We ran rev-vdW-DF2 on the band of the Hf-N stretch of N bonded to two C and Hf (mixed with the skeletal bend at N bonded to two C and Hf; the lower in wavenumber of 2 such; one mode per cell) at the reacting site before the step O-H* + O-Hf(C5H5)(NMe2)2* → (O)2Hf(C5H5)(NMe2)* + HNMe2 (earlier: HfCp(NMe2)3 binds at O-H and loses NMe2 as HNMe2) on SiO₂ (amorphous, surface OH: 4.1 nm⁻²) (slab model with a cell area of 1.5 nm²) (remark: one small patch, and a learned potential made the glass) and found that its average bond length for the stretching mode is 2.095 angstrom.
We ran PBEsol on the band of the Si-H stretch of SiH bonded to three Si (2 modes per cell) at the reacting site after the step Si2H6(g) → SiH3* + SiH3* (at two bonded surface atoms (bare Ge and bare Ge)) on Si(110) surface with all other sites capped by H (slab model with a cell area of 1.3 nm²) (remark: the product may have lower forms) and found that its average bond length for the stretching mode is 1.508 angstrom.
When the band of the Si-N stretch of NH2 bonded to Si (mixed with the bend of NH bonded to two Si; motion of the slab's own bonds; one mode per cell) at the reacting site after the step N-H* + SiMe2(NMe2)2 → N-SiMe2(NMe2)* + HNMe2 on β-Si₃N₄(0001) covered with NH₂ (6.0 nm⁻²) and NH (6.0 nm⁻²) (slab model with a cell area of 1.5 nm²) is calculated with rev-vdW-DF2 (remark: the product may have lower forms), the average bond length for the stretching mode is 1.729 angstrom.